We ran r2SCAN meta-GGA on ZnGaPS (R3m) (remark: without LO-TO splitting) and found that its ω_max(Γ) is 375 cm-1.

We ran HSE06 hybrid DFT on Au₂SnGeAs₂ (P1, No. 1) and found that its volume is 23.6 Å³/atom.

We ran rVV10 on CaPb₂I₆ (C2/m, No. 12) (remark: without LO-TO splitting) and found that its ω_max(Γ) is 179 cm-1.

When CaIrP (P6̄m2, No. 187) is calculated with DFT (PBEsol) (remark: doubtful), the bulk resistivity × MFP, c direction is 32.83 10⁻¹⁶ Ω m².